| formula | case | theory | mean bond length from Ti to the ligand's carboxyl O [Å] | mean bond length from Ti to the ligand's ring N [Å] | mean bond length from Ti to the ligand's amine N [Å] | mean bond length from Ti to hydroxide [Å] | number of hydrogen bonds donated to the outer waters | number of hydrogen bonds accepted from the outer waters |
|---|---|---|---|---|---|---|---|---|
| aqueous [Ti(C6H8N3O2)(OH)3] | octahedral, singlet, ligand bound by 1 amine N, 1 carboxyl O and 1 ring N, protonated at ring N; ligand, in any protonation state: L-histidinate | B3LYP-D4/C-PCM with 12 explicit outer waters | 2.123 | 2.229 | 2.248 | 1.844 | 3 | 6 |